| Compound | System | Method | Remark | Carbon 1s core-electron binding-energy shift relative to C bonded to 3 H and N in gaseous Hf(NMe2)4, averaged over 8 such atoms [eV] |
|---|---|---|---|---|
| HfO$_{2}$(-111) (monoclinic, hydroxylated, 2.3 terminal OH nm⁻² + 2.3 bridging OH nm⁻²) | C atom (in C4H11HfN2; bonded to 2 H, N and Hf) of the adsorbed product of the step O-Hf(NMe2)3* → O-Hf(NMe2)(NMeCH2)* + HNMe2 (earlier: Hf(NMe2)4 binds at O-H and loses NMe2 as HNMe2), θ = 0.76 nm⁻² | PBEsol ΔSCF on r2SCAN+rVV10 geometries | not checked against measurements; the product may have lower forms | -2.22 |